DFT results

| Formula | Symmetry | Case | Method | Remark | Result |
|---|---|---|---|---|---|
| tetragonal ZrSiO4 | I4_1/amd | H–P complex (H_i–P_Si), global-minimum configuration found for each charge state | DD-r2SCAN | the pair may not be bound; not checked against measurements | relaxation volume (charge state +2, electron reservoir at the VBM) 1.1 Å^3; defect relaxation volume in charge state +2 at EF = E_CBM 9.7 Å^3; strain derivative of the defect formation energy, dE_f/dε, for biaxial tension in the (001) plane, q = +2, EF at the VBM -64 meV/%; minimum ∂E_form/∂ε over orientations, uniaxial tension along [100] with lateral relaxation, charge state +2, Fermi level at Ev -62 meV/%; formation energy change per unit tensile strain under [100] uniaxial stress, highest value over orientations, q = +2, EF at the valence band maximum 1 meV/% |
| α-quartz SiO2 | P3_221 | N–N complex (N_O–N_O), global-minimum configuration found for each charge state | hybrid DFT (HSE06) | depends on the cell's size; not checked against measurements | relaxation volume (charge state +1, electron reservoir at the VBM) -39.8 Å^3; defect relaxation volume in charge state +1 at EF = E_CBM -23.0 Å^3 |
| rhombohedral LaAlO3 | R-3c | H–Mg complex (H_i–Mg_Al), global-minimum configuration found for each charge state | DD-r2SCAN | rough, as the host's stress is far from linear; not checked against measurements | relaxation volume (charge state -2, electron reservoir at the VBM) 14.8 Å^3; defect relaxation volume in charge state -2 at EF = E_CBM 17.5 Å^3; strain derivative of the defect formation energy, dE_f/dε, for biaxial tension in the (001) plane, q = -2, EF at the VBM -292 meV/%; minimum ∂E_form/∂ε over orientations, uniaxial tension along [100] with lateral relaxation, charge state -2, Fermi level at Ev -240 meV/%; formation energy change per unit tensile strain under [100] uniaxial stress, highest value over orientations, q = -2, EF at the valence band maximum 27 meV/% |
| C | Fd-3m | Al on C's site next to Sn on C's site, in its lowest form at each charge | hybrid DFT (HSE06) | the pair may not be bound | relaxation volume (charge state -1, electron reservoir at the VBM) 24.6 Å^3; defect relaxation volume in charge state -1 at EF = E_CBM 23.7 Å^3; lower bound over defect orientations of the formation energy change per unit tensile biaxial strain in the (001) plane, charge -1, Fermi level at VBM -1345 meV/%; maximum dE_f/dε over defect orientations for biaxial tensile strain in the (001) plane, q = -1, EF at the VBM -1119 meV/%; minimum ∂E_form/∂ε over orientations, uniaxial tension along [110] with lateral relaxation, charge state -1, Fermi level at Ev -739 meV/%; formation energy change per unit tensile strain under [110] uniaxial stress, highest value over orientations, q = -1, EF at the valence band maximum -461 meV/% |